* interstitial K in amorphous La2Si2O7, charge +1, mean over cells: r2SCAN+rVV10 on r2SCAN geometries (remark: not checked against measurements; a learned potential made the glass) barrier to migrate 10 Å from its lowest site 2.12 eV
* interstitial Ru in amorphous Al2SiO5, charge 0, mean over cells: PBEsol on r2SCAN geometries (remark: not checked against measurements; a learned potential made the glass) barrier to migrate 10 Å from its lowest site 2.59 eV
* interstitial Li atom in a-SiOₓ (x = 1.75), charge +1, mean over cells: DD-PBE0 on r2SCAN geometries (remark: not checked against measurements; the glass is a bond-switching model) barrier to migrate 10 Å from its lowest site 0.71 eV
* an extra Al atom in amorphous MgSiO3, charge 0, mean over cells: HSE06 on r2SCAN geometries (remark: not checked against measurements; a learned potential made the glass; charge or spin leaves the guest in some cells; an electronic state is unsure; may be too low, as a lower state was found) barrier to migrate 10 Å from its lowest site 3.43 eV